{"formula": "CaZr4S8", "sg": "C2/m, no. 12", "xc": "DFT (r2SCAN)", "remark": "metallic, and in good metals electrons carry most of the heat", "bulk modulus divided by modulus of rigidity": 1.73, "longitudinal sound velocity [km/s]": 4.80, "transverse acoustic velocity [km/s]": 2.74, "mean sound velocity vm [km/s]": 3.05, "TD [K]": 313, "lower limit of lattice thermal conductivity [W/(m K)]": 0.68}
{"formula": "TiFeCoNi", "sg": "Pmmm, no. 47", "xc": "DFT (r2SCAN)", "reflectivity for light of wavelength 450 nm [%]": 60, "reflectivity for light of wavelength 550 nm [%]": 64, "reflectivity for light of wavelength 633 nm [%]": 61, "reflectivity for light of wavelength 650 nm [%]": 61}
{"formula": "La2AgSi3", "sg": "Fmmm, no. 69", "xc": "DFT (r2SCAN)", "λ_dip (reflectance) [nm]": 440, "dip reflectance [%]": 42}
{"formula": "CaMg2Se3", "sg": "Immm, no. 71", "xc": "r2SCAN shifted to the HSE06 gap", "refractive index na at 589 nm": 2.51, "refractive index for 589 nm light polarised parallel to the b-axis": 2.52, "index of refraction along c at a wavelength of 589 nm": 2.52}
{"formula": "double perovskite Ba2DyTaO6", "sg": "Fm-3m, no. 225", "xc": "DFT (r2SCAN)", "volume [Å³ per atom]": 15.1}
{"formula": "Ca3AuSn3Ge2", "sg": "P-62m, no. 189", "xc": "DFT (r2SCAN)", "5d orbital population per Au atom (occupied states)": 9.7, "centre of gravity of the occupied Au 5d states with respect to the Fermi energy [eV]": -5.29, "5s orbital population per Sn atom (occupied states)": 1.6, "centre of gravity of the occupied Sn 5s states with respect to the Fermi energy [eV]": -7.35, "5p orbital population per Sn atom (occupied states)": 3.0, "centre of gravity of the occupied Sn 5p states with respect to the Fermi energy [eV]": -3.28}
{"formula": "C6H16F6N2OTi", "sg": "P-1, no. 2", "xc": "r2SCAN with spin–orbit coupling", "SOC-induced valence-band spin splitting [meV]": 0.00, "α (VB spin splitting) [eV Å]": 0.00, "conduction-band spin splitting [meV]": 0.00, "conduction-band spin-splitting coefficient α [eV Å]": 0.00}
{"formula": "Cs3MnZr7Cl20", "sg": "R-3c, no. 167", "xc": "r2SCAN+rVV10", "mean Bader effective charge QB of Cs [e]": 0.89, "mean Bader effective charge QB of Mn [e]": -2.02, "mean Bader effective charge QB of Zr [e]": 1.93, "mean Bader effective charge QB of Cl [e]": -0.71}
{"formula": "Mg3ZrIr4", "sg": "Im-3m, no. 229", "xc": "DFT (r2SCAN)", "principal EFG component Vzz at the Mg site [×10²¹ V/m²]": -0.12, "quadrupole asymmetry parameter for magnesium": 0.00, "unsigned quadrupole coupling constant (QCC) of Mg [MHz]": 0.557, "highest zero-field quadrupole resonance frequency of the Mg nuclei [MHz]": 0.167, "principal EFG component Vzz at the Zr site [×10²¹ V/m²]": 0.00}
{"formula": "Cs3Tm3PaS8", "sg": "R-3m, no. 166", "xc": "hybrid DFT (HSE06)", "remark": "4f levels left out", "computed band gap [eV]": 1.72}
{"formula": "RbUI4", "sg": "C2/m, no. 12", "xc": "r2SCAN+rVV10", "m*h,b [m_e]": 3.6}
{"formula": "SrHCl3", "sg": "P21/c", "xc": "DFT (r2SCAN)", "bulk modulus divided by modulus of rigidity": 2.49, "longitudinal sound velocity [km/s]": 3.95, "transverse acoustic velocity [km/s]": 2.02, "mean sound velocity vm [km/s]": 2.27, "TD [K]": 234, "lower limit of lattice thermal conductivity [W/(m K)]": 0.54}
{"formula": "Li2O2", "sg": "Pnma", "xc": "DFT (r2SCAN)", "single-crystal elastic constant C11 [GPa]": 179, "single-crystal elastic constant C12 [GPa]": 3.3, "single-crystal elastic constant C13 [GPa]": 50.2, "single-crystal elastic constant C22 [GPa]": 253, "single-crystal elastic constant C23 [GPa]": 8.1, "single-crystal elastic constant C33 [GPa]": 183}
{"formula": "FrAu3Se2", "sg": "P-3m1, no. 164", "xc": "r2SCAN+rVV10", "convex hull distance ΔE_hull [meV atom⁻¹]": 0.0, "theoretical density [g cm⁻³]": 8.97, "ΔEf with SOC [eV/atom]": -0.438}
{"formula": "LiMnInCl4", "sg": "P21/m", "xc": "r2SCAN+U+rVV10", "Li–Cl nearest-neighbor distance [Å]": 2.27, "Mn–Cl nearest-neighbor distance [Å]": 2.49, "In–Cl nearest-neighbor distance [Å]": 2.88}
{"formula": "NaTl2TiI6", "sg": "P1", "xc": "r2SCAN+U+rVV10", "m(Ti) [Bohr magnetons]": 0.96}